With DFT-r2SCAN, we obtain for Cl substituting for Te in Ba2SeTe (space group R-3m) (1 in 7) a lattice constant a of 4.804 Å, a lattice constant c of 23.69 Å, a mean distance from the doped site to its 6 nearest neighbours of 3.477 Å and a change in volume per atom of -1.949 %.
With DFT-HSE06, we obtain for silicon-site vanadium in La2SiO5 (space group P2_1/c) (1/4 substitution) a lattice constant a of 9.359 Å, a lattice constant b of 7.681 Å, a lattice constant c of 6.988 Å, a mean distance from the doped site to its 4 nearest neighbours of 1.770 Å and a change in volume per atom of 1.240 %.
Calculations on the point defect Cl_S (2-fold site) in InAlS2 (space group C2/m) (1/16 substitution) with DFT-r2SCAN yield a lattice constant a of 10.51 Å, a lattice constant b of 5.881 Å, a lattice constant c of 6.712 Å, a mean distance from the doped site to its 2 nearest neighbours of 2.306 Å and a change in volume per atom of 1.453 %.
With DFT-r2SCAN, we obtain for the point defect Zn_Cu in La3Cu2Al3 (space group P2_1/m) (1/8 substitution) a lattice constant a of 4.676 Å, a lattice constant b of 15.24 Å, a lattice constant c of 5.714 Å, a mean distance from the doped site to its 4 nearest neighbours of 2.700 Å and a change in volume per atom of 0.996 %.
With DFT-r2SCAN, we obtain for the point defect Mg_Ti in Ti2ZnN MAX phase (1/16 substitution) a lattice constant a of 3.006 Å, a lattice constant c of 13.38 Å, a mean distance from the doped site to its 3 nearest neighbours of 2.229 Å and a change in volume per atom of 0.619 %.
Calculations on the point defect Br_Se in a sheet of ScSbSeTe2 (1/4 substitution) with DFT-r2SCAN yield a lattice constant a of 4.060 Å, a lattice constant b of 7.519 Å, a height between the outermost atoms of 7.062 Å, a mean distance from the doped site to its 3 nearest neighbours of 2.800 Å and a change in area per atom of 0.836 %.
With DFT-r2SCAN, we obtain for the point defect Pt_Rh in KRhO2 (space group R-3m) (1/7 substitution) a lattice constant a of 3.226 Å, a lattice constant c of 17.04 Å, a mean distance from the doped site to its 6 nearest neighbours of 2.150 Å and a change in volume per atom of 1.373 %.
With DFT-r2SCAN, we obtain for the point defect Hf_Pd in pyrite-type PdN2 (1/8 substitution) a lattice constant a of 4.969 Å and a mean distance from the doped site to its 6 nearest neighbours of 2.202 Å.